Computed values

With PET-OMat-S (machine-learned potential), we obtain for the Fe-Pt-Ni compound FePt2Ni2 (space group R3m, #160) a volume per atom of 13 Å3/atom.
Calculations on the Mn-Pd-Ag compound Mn2Pd6Ag (space group C2/m, #12) with r²SCAN (remark: not the ground state) yield a volume per atom of 15 Å3/atom.